| compound | symmetry | system | theory | remark | result |
|---|---|---|---|---|---|
| NbMoPd4 | Pmmm | (110) surface, 6.8 Å film | r²SCAN | - | surface energy σ 1.97 J/m^2 |
| Sr4BiTe3 (strontium bismuth telluride) | Pm-3m, no. 221 | neutral antisite Bi on the Sr sublattice (next to 6 Te), 32-atom cell, chemical potentials of the pure elements | r²SCAN+SOC | - | defect formation energy 4.07 eV |
| intermetallic Mg4RhNi | I422, no. 97 | neutral antisite Ni on the Mg sublattice, 24-atom cell, chemical potentials of the pure elements | DFT-LDA | doubtful: it includes the strain energy of another functional's geometry | defect formation energy 1.29 eV |
| GeBiTe3 | P-31m, no. 162 | - | r²SCAN+D3(BJ)-ATM | - | formation energy -0.19 eV atom⁻¹ |
| Pb4SnSeTe4 | R-3m | (11-20) surface, 6.7 Å film | optB88-vdW | doubtful: it includes the strain energy of another functional's geometry | surface energy σ 0.56 J/m^2 |
| Sc2PSbO8 | Cmmm, no. 65 | - | GGA-PBEsol | - | mean atomic volume 10.6 Å³ per atom |
| Ag3In4Sn | P3m1 | Pb substituting for In (next to 3 Ag and 9 In), 1 in 16 | r²SCAN | doubtful: the cells may differ in a second way, such as a distortion that only some of them made, so their differences needn't come from the stated change | cell length a 3.200 Å; unit-cell parameter c 20.87 Å; ⟨d⟩ from the doped site to its 12 NNs 3.269 Å; ΔV/V (per-atom volumes) 1.191 % |
| intermetallic TiTaPt2Al4 | Pmm2, no. 25 | - | r²SCAN | - | mean atomic volume 15.7 Å³ per atom |
| CaPb2Te3 (calcium lead telluride) | Immm, no. 71 | - | GGA-PBEsol | - | aggregate shear-wave velocity VS 1.860 km s⁻¹; Debye characteristic temperature from elastic data 192.2 K |
| CsCu3S2 | P-3m1 | Cl substituting for S, 1 in 12 | r²SCAN | - | net μ_spin per cell 1 Bohr magnetons; largest single-site spin moment (m_max) 0.130 Bohr magnetons |
| Ca2Mn2VO8 | C2 | - | PET-OMat-S (machine-learned potential) | - | mean atomic volume 12.2 Å³ per atom |
| MgTi4InN2 (magnesium titanium indium nitride) | P-6m2, no. 187 | - | GGA-PBEsol | - | electronic DOS in a window of about ±0.2 eV centered on the Fermi energy 0.564 states/eV per atom; GH 85.30 GPa; E_Hill 209.2 GPa; c11 251.3 GPa; c12 66.29 GPa; c13 69.45 GPa |
| Ga2CdSe2Te2 | P1, no. 1 | Si substituting for Ga (site 1 of 2), substituted fraction x = 1/10 | HSE | - | calculated width of the largest electronic gap close to EF 1.824 eV; calculated HOMO-LUMO gap 0.000 eV |
| Y4Cd2MgZnAs4O4 | I-42m | - | HSE | - | mean atomic volume 18.4 Å³ per atom |
| intermetallic Hf3Rh4Ni | P4/mmm, no. 123 | - | MACE-MPA-0 (machine-learned potential) | - | mean atomic volume 16.1 Å³ per atom |
| Ru2Pd2SbAs | P-4m2 | - | r²SCAN+SOC | - | mean atomic volume 17.2 Å³ per atom |
| MgPbSnSe3 (magnesium lead tin selenide) | P3m1, no. 156 | - | DFT-LDA | - | calculated HOMO-LUMO gap 0.091 eV |
| Mg2HfPd9 | P4/mmm | Cd substituting for Mg, 1 in 4 | r²SCAN | - | substitution energy E_sub 0.72 eV |
| intermetallic La6Al7 | R-3m, no. 166 | - | r²SCAN | - | formation energy -0.42 eV atom⁻¹ |
| TaHfS2Se2 | P3m1, no. 156 | neutral antisite Se on the S sublattice (next to 3 Ta), 24-atom cell, chemical potentials of the pure elements | optB88-vdW | doubtful: it includes the strain energy of another functional's geometry | defect formation energy 0.64 eV |
| intermetallic Ca3Mg7Zn2 | C2/m, no. 12 | neutral missing Mg atom (6-fold site), 36-atom cell, chemical potentials of the pure elements | BEEF-vdW | doubtful: it includes the strain energy of another functional's geometry | defect formation energy 0.97 eV |
| intermetallic Fe5CoNi4(110) surface | P4/mmm, no. 123 | 5.2 Å thick | HSE12s | - | magnetic moment 2.18 μ_B/atom |
| InGa4P5 | I-4m2 | - | PET-OMat-S (machine-learned potential) | - | mean atomic volume 21.9 Å³ per atom |
| intermetallic VPd11(010) surface | Cmmm, no. 65 | 5.8 Å thick | HSE | doubtful: it includes the strain energy of another functional's geometry | surface energy σ 1.46 J/m^2 |
| SnAg2SSe2 | Cm, no. 8 | Hg substituting for Ag, substituted fraction x = 1/12 | r²SCAN | - | cell length a 7.353 Å; lattice parameter b 12.59 Å; unit-cell parameter c 6.964 Å; ⟨d⟩ from the doped site to its 4 NNs 2.690 Å; ΔV/V (per-atom volumes) 0.953 % |
| CaZrP2 (calcium zirconium phosphide) | - | (11-20) thin film, film thickness ~9 Å, plane indexed on the ordered lattice, Cd replacing the outermost Ca atoms | r²SCAN | - | electron affinity 4.67 eV |
| intermetallic TaW2Mo(110) surface | Fm-3m, no. 225 | 6.7 Å thick | GGA-PBEsol | - | surface energy σ 3.43 J/m^2 |
| intermetallic Ba2Au3Zn4Sn | C222, no. 21 | - | r²SCAN | - | electronic DOS in a window of about ±0.4 eV centered on the Fermi energy 0.469 states/eV per atom |
| In3AgP2Se2 | P-4m2, no. 115 | Cd substituting for In (next to 4 P), substituted fraction x = 1/12 | r²SCAN | - | substitution energy E_sub 0.86 eV |
| intermetallic Pd3Ag4(100) surface | Immm, no. 71 | 4.2 Å thick | HSEsol | doubtful: it includes the strain energy of another functional's geometry | surface energy σ 1.41 J/m^2 |
| lithium niobate-type zinc metagermanate | - | Mn substituting for Zn, substituted fraction x = 1/8 | GGA-PBEsol | - | largest single-site spin moment (m_max) 4.045 Bohr magnetons |
| MgAgZn2Se4 (magnesium silver zinc selenide) | I-42m, no. 121 | - | HSE | - | electronic DOS in a window of about ±0.4 eV centered on the Fermi energy 0.439 states/eV per atom |